DFT results

With r2SCAN, we obtain for Ga8Zn [I4/mmm, no. 139] a cell volume per atom of 17.4 Å³ per atom.
With r2SCAN, we obtain for Y-247 (Ba4Y2Cu7O15) [Cmmm, no. 65] a cell volume per atom of 13.3 Å³ per atom.
Calculations on ordered Hf0.25Zr0.75Rh [P4/mmm, no. 123] with r2SCAN yield a cell volume per atom of 17.6 Å³ per atom.
With r²SCAN+rVV10, we obtain for Ag3Te2Cl2 [C2/m, no. 12] a cell volume per atom of 24.7 Å³ per atom.
With r2SCAN, we obtain for Ga6Cu3Y2 [P-62m, no. 189] a cell volume per atom of 17.6 Å³ per atom.
With r²SCAN+U, we obtain for TiPuRbBr6 [C2/c, no. 15] a cell volume per atom of 38.5 Å³ per atom.
Calculations on CaCoGe3 [Cmmm] with r2SCAN yield a cell volume per atom of 18.4 Å³ per atom.
With r²SCAN+rVV10, we obtain for C9H16Cl2NO8Pr [P-1, no. 2] a cell volume per atom of 10.0 Å³ per atom.